Computed values

Task: estimate the r2SCAN+rVV10 with HSE06 band edges result for the 2D heterostructure GeI2/MgAl2S4 (remark: this method failed a lab check: barrier for holes).
Answer: valence band lineup (MgAl2S4 measured from GeI2) 0.304 eV

Q: What does r2SCAN+rVV10 with HSE06 band edges give for HfSe2 on PtTe2 (remark: unreliable, as it has next to no gap; this method failed a lab check: barrier for holes)?
A: The valence band lineup (PtTe2 measured from HfSe2) is 1.19 eV.